First-principles data

r²SCAN+rVV10 gives AlSe (space group P63mc, No. 186) a shear modulus of 18.5 GPa, a modulus of elasticity in tension of 46.2 GPa, a negative ratio of transverse to axial strain of 0.25, a D_calc of 3.52 g/cm³, a B of 25.7 GPa and an A^U of 3.6.